DFT results

When Sr2BiSbO6 [P21/c] is calculated with r2SCAN, the dE_g/dP is 18.0 meV/GPa, the calculated band gap volume deformation potential is -2.44 eV, the calculated slope of the minimum direct gap vs. ln(V/V0) is -3.46 eV and the bulk modulus B is 135 GPa. We ran r2SCAN on Cs3Mn2H9 [P63/mmc, no. 194] and found that its dE_g/dP is -67.9 meV/GPa, its calculated band gap volume deformation potential is 0.86 eV, its calculated slope of the minimum direct gap vs. ln(V/V0) is 0.58 eV, its logarithmic derivative of the magnetic moment with respect to volume is 0.07 and its bulk modulus B is 12.6 GPa. When TlDyTe2 [R-3m] is calculated with r2SCAN+rVV10 (remark: 4f levels left out), the dE_g/dP is -151 meV/GPa, the calculated band gap volume deformation potential is 5.53 eV, the calculated slope of the minimum direct gap vs. ln(V/V0) is 3.82 eV and the bulk modulus B is 36.6 GPa. When MgZnCoF6 [P-31c, no. 163] is calculated with r2SCAN+U, the dE_g/dP is -7.0 meV/GPa, the calculated band gap volume deformation potential is 0.73 eV, the calculated slope of the minimum direct gap vs. ln(V/V0) is 0.81 eV, the logarithmic derivative of the magnetic moment with respect to volume is -0.01 and the bulk modulus B is 103 GPa. When thallium(I) tetrachlorogallate (TlGaCl4) [Pnma, no. 62] is calculated with r2SCAN+rVV10, the dE_g/dP is -67.9 meV/GPa, the calculated band gap volume deformation potential is 1.14 eV, the calculated slope of the minimum direct gap vs. ln(V/V0) is 1.06 eV and the bulk modulus B is 16.8 GPa. We ran r2SCAN on LiNdGeO4 [Pbcn, no. 60] (remark: 4f levels left out) and found that its dE_g/dP is 42.2 meV/GPa, its calculated band gap volume deformation potential is -5.75 eV, its calculated slope of the minimum direct gap vs. ln(V/V0) is -5.75 eV and its bulk modulus B is 136 GPa. We ran r2SCAN on AgInSiS4 [I-4, no. 82] and found that its dE_g/dP is 96.5 meV/GPa, its calculated band gap volume deformation potential is -3.60 eV, its calculated slope of the minimum direct gap vs. ln(V/V0) is -1.63 eV and its bulk modulus B is 37.4 GPa. We ran r2SCAN on BaAg2TiF8 [P2/m] and found that its dE_g/dP is -102 meV/GPa, its calculated band gap volume deformation potential is 3.46 eV, its calculated slope of the minimum direct gap vs. ln(V/V0) is 2.07 eV and its bulk modulus B is 34.0 GPa. We ran r2SCAN+U on Cu2FeF6 [P21/c] and found that its dE_g/dP is 21.6 meV/GPa, its calculated band gap volume deformation potential is -0.97 eV, its calculated slope of the minimum direct gap vs. ln(V/V0) is -0.92 eV, its logarithmic derivative of the magnetic moment with respect to volume is 0.01 and its bulk modulus B is 45.0 GPa. We ran r2SCAN+rVV10 on C2H9GaN2 [Cc, no. 9] and found that its dE_g/dP is -30.2 meV/GPa, its calculated band gap volume deformation potential is 0.26 eV, its calculated slope of the minimum direct gap vs. ln(V/V0) is 0.20 eV and its bulk modulus B is 8.7 GPa. We ran r2SCAN+U on CoRhF6 [P-1, no. 2] and found that its dE_g/dP is -23.4 meV/GPa, its calculated band gap volume deformation potential is 0.84 eV, its calculated slope of the minimum direct gap vs. ln(V/V0) is 1.12 eV, its logarithmic derivative of the magnetic moment with respect to volume is 0.09 and its bulk modulus B is 35.8 GPa. We ran r2SCAN on SrGa2O(BO3)2 [R32, no. 155] and found that its dE_g/dP is 38.8 meV/GPa, its calculated band gap volume deformation potential is -3.82 eV, its calculated slope of the minimum direct gap vs. ln(V/V0) is -3.95 eV and its bulk modulus B is 98.3 GPa. We ran r2SCAN+rVV10 on CaThBr6 [Pmma] and found that its dE_g/dP is 92.6 meV/GPa, its calculated band gap volume deformation potential is -2.05 eV, its calculated slope of the minimum direct gap vs. ln(V/V0) is -2.05 eV and its bulk modulus B is 22.1 GPa. We ran r2SCAN+U on Bi2CoMnO6 [C2/c] and found that its dE_g/dP is 17.0 meV/GPa, its calculated band gap volume deformation potential is -2.18 eV, its calculated slope of the minimum direct gap vs. ln(V/V0) is -2.95 eV, its logarithmic derivative of the magnetic moment with respect to volume is 0.24 and its bulk modulus B is 128 GPa. We ran r2SCAN+U on CaMo2O4 [Cmcm, no. 63] and found that its dE_g/dP is 2.3 meV/GPa, its calculated band gap volume deformation potential is -0.39 eV, its calculated slope of the minimum direct gap vs. ln(V/V0) is -0.18 eV, its logarithmic derivative of the magnetic moment with respect to volume is 0.34 and its bulk modulus B is 170 GPa. We ran r2SCAN+rVV10 on InAsS4 [I-4, no. 82] and found that its dE_g/dP is -69.6 meV/GPa, its calculated band gap volume deformation potential is 1.56 eV, its calculated slope of the minimum direct gap vs. ln(V/V0) is 1.24 eV and its bulk modulus B is 22.4 GPa.